DFT results

rev-vdW-DF2//r2SCAN+rVV10 predicts that the reaction O-H* + MoOCl4 → O-MoOCl3* + HCl at a full inhibitor layer of trimethoxy(propyl)silane (bound by Si(nPr)(OMe)3 + H* → SiC5H13O2* + CH4O; 2.8 per nm²) on amorphous SiO2 with 4.1 OH per nm² (1.45 nm² cell) (remark: not checked against measurements; one patch of a glass that a learned potential made; the slab has a lower form) has a transition-state level, with the zero of energy at the separated reactants of 2.58 eV, an E<sub>a</sub> from the adsorbed state of 3.06 eV, a shift of the transition-state energy by the inhibitor, inhibited less uninhibited surface, each at its best site of 2.87 eV, a reaction energy to the adsorbed products, relative to the separated reactants of 2.22 eV and a reaction energy from the separated reactants to the separated products of 1.40 eV.